| crystal | space group | case | theory | remark | result | measured |
|---|---|---|---|---|---|---|
| MoP2 | C2/m | +3% biaxial strain in the (001) plane, other dimensions held | TASK | - | DOS within ~0.2 eV of EF 0.271 states/eV per atom | - |
| TiAl3-type InPd3 | I4/mmm | at 2.5 GPa | r²SCAN | - | minimum optical phonon frequency ω_min at the Γ point (imaginary modes negative) 136.9 cm⁻¹ | - |
| AlCa2O4 | I4/mmm | - | GGA-PBEsol | - | DOS within ~0.2 eV of EF 0.912 states/eV per atom; Hill-averaged shear modulus GH 64.96 GPa; isotropic Young's modulus in the Voigt–Reuss–Hill (VRH) scheme 168.7 GPa; elastic modulus C11 238.2 GPa; elastic modulus C12 53.94 GPa; elastic modulus C13 108.4 GPa | - |
| FeCoNi2 | P4/mmm | -2% biaxial strain in the (001) plane | r²SCAN | - | volume per atom 10.6 Å³ per atom | - |
| ScPtGa | P-62m | - | r²SCAN | - | heat of formation -1.16 eV/atom | - |
| In3Hg3AsP2Se3 | Cm | - | AM05 | doubtful: it includes the strain energy of another functional's geometry | heat of formation -0.24 eV/atom | - |
| HfSrN2 | P4/nmm | - | SCAN+rVV10 | - | volume per atom 16.4 Å³ per atom | - |
| Mg4Se3Te | Cm | -1% uniaxial strain along [010] | LMBJ | - | calculated bandgap energy 3.13 eV | - |
| Ta2W3C5 | Amm2 | - | MACE-MPA-0 (machine-learned potential) | - | volume per atom 10.7 Å³ per atom | - |
| Cs2SeS2 | Cmc21 | - | GGA-PBEsol | - | ΘD (elastic) 145.4 K | - |
| Nb | Fddd | at 6 GPa | HSE | - | calculated bandgap energy 0.00 eV | Nb (phase not stated) at ambient pressure: band gap 0 eV (a metal, no gap) |
| MgNbTi | Imm2 | - | GGA-PBEsol | - | DOS within ~0.2 eV of EF 0.652 states/eV per atom; Fermi velocity averaged over the Fermi surface 3.640 10⁵ m/s; Hill-averaged shear modulus GH 51.10 GPa; isotropic Young's modulus in the Voigt–Reuss–Hill (VRH) scheme 131.0 GPa; intraband plasma frequency ωp (isotropic average) 3.847 eV; direction-averaged ρλ 14.13 10⁻¹⁶ Ω m² | - |
| HfSc2Au | P4/mmm | - | GGA-PBEsol | - | DOS within ~0.2 eV of EF 0.973 states/eV per atom; Fermi velocity averaged over the Fermi surface 3.072 10⁵ m/s; Hill-averaged shear modulus GH 37.38 GPa; isotropic Young's modulus in the Voigt–Reuss–Hill (VRH) scheme 98.89 GPa; elastic modulus C11 149.9 GPa; elastic modulus C12 51.23 GPa | - |
| Mg2Zn2STe3 | Pm | - | r²SCAN | - | average electron effective mass 0.17 m0 | - |
| SnSSe | P21/m | - | r2SCAN+rVV10 | without LO-TO splitting | highest Γ-point phonon frequency 313 cm⁻¹ | - |
| Sc2CuAuTe4 | I-42m | - | r²SCAN | - | density 5.642 g cm⁻³; mean distance to the closest neighbouring atom 2.670 Å; a-axis lattice constant 6.377 Å; lattice constant c 12.46 Å; mean Sc-site bond distance (CN = 4) 2.801 Å | - |
| Na2CdI4 | Cmmm | - | PBEsol+D3(BJ) | - | directional harmonic mean hole mass ⟨1/mh*⟩⁻¹ 0.994 m0; Hill-averaged shear modulus GH 9.85 GPa; isotropic Young's modulus in the Voigt–Reuss–Hill (VRH) scheme 24.56 GPa; polycrystalline Poisson's ratio ν (Hill average) 0.247; longitudinal wave speed cL in a polycrystal 2.466 km/s | - |
| CoAl3 | P63/mmc | - | GGA-PBEsol | without LO-TO splitting | highest Γ-point phonon frequency 401 cm⁻¹ | - |
| In4AuAg | P4/mmm | - | r²SCAN | - | ρλ product along [001] 11.36 10⁻¹⁶ Ω m² | - |
| SnHgCu2Se2Te2 | Fmm2 | -0.5% uniaxial strain along [010] | optB88-vdW | - | DOS within ~0.2 eV of EF 0.133 states/eV per atom; strain energy Es 0.077 meV atom⁻¹; longitudinal stress in uniaxial tension (+) or compression (−) -0.217 GPa | - |
| Pb2Sb2O4BrCl | Amm2 | -1.6% uniaxial strain along [001] | r²SCAN | - | longest Cl bond length in the first coordination shell 3.723 Å; average strain perpendicular to the loading direction 0.315 % | - |
| CrYF6 | Fm-3m | - | HSE | - | total magnetic moment per atom 0.38 Bohr magnetons per atom | - |
| YCuAl2 | Cmcm | - | GGA-PBEsol | - | electrical resistivity at 300 K 34.7 uOhm cm | - |
| RbKO2 | Imm2 | - | HSE | - | volume per atom 21.1 Å³ per atom | - |